{"formula": "TiCp adsorbed on Al-terminated Al3Ti(110)", "xc": "rev-vdW-DF2", "total net Bader charge summed over the adsorbate atoms [e]": 0.56, "work function change upon adsorption at one adsorbate per 1.4 nm² [eV]": -0.21, "highest unscaled harmonic adsorbate frequency ω_max [1/cm]": 3154}
{"formula": "a-In–Ga–Zn–O with cation ratio In:Ga:Zn = 4:1:1", "case": "Zn atom (bonded to 5 O; 3.63 Å from the defect) at an O vacancy holding one H (charge -1; as H on metal; the missing O was bonded to 3 In and 1 Zn; nearest metals Ga at 1.7 Å, In at 1.7 Å, In at 2.5 Å, In at 2.9 Å and Zn at 3.2 Å)", "xc": "r²SCAN", "remark": "not checked against measurements; a learned potential made the glass; metals trap two of the electrons, and in HSE06 such forms are almost never as stable as charge +1; without the cell's charged background, about 0.2 eV higher per unit of positive charge; with the core hole its sign may differ", "initial-state Zn 1s binding energy relative to the average for zinc in the defect-free film [eV]": -0.08, "initial-state ΔBE(Zn 1s) vs. the same atom without the defect [eV]": 0.01}
{"formula": "hydroxylated m-ZrO₂(1̄11) slab carrying 4.5 bridging OH per nm²", "case": "reaction O-H* + MoCl5 → O-MoCl4* + HCl at a full inhibitor layer of bis(dimethylamino)dimethylsilane (bound by SiMe2(NMe2)2 + H* → SiC4H12N* + C2H7N; 2.3 per nm²), less one molecule per cell,, in-plane cell area 1.33 nm²", "xc": "r2SCAN+rVV10", "remark": "not checked against measurements", "apparent barrier (transition state vs. separated reactants) [eV]": -1.87, "activation barrier relative to the adsorbed state [eV]": 1.72, "inhibitor-induced shift in transition-state energy (inhibited minus uninhibited surface, each at its best site) [eV]": 0.22, "reaction energy with the products still adsorbed, referenced to the separated reactants [eV]": -3.16, "reaction energy between isolated reactants and isolated products [eV]": -2.82}
{"formula": "the gas-phase dissociative ionization e⁻ + TaCl4(acac) → TaCl4 + acac⁺ (rearranged) + 2 e⁻", "case": "acac: acetylacetonato", "xc": "r2SCAN-D4//ωB97X-D3(BJ)", "remark": "not checked against measurements", "0 K thermochemical threshold energy [eV]": 12.82}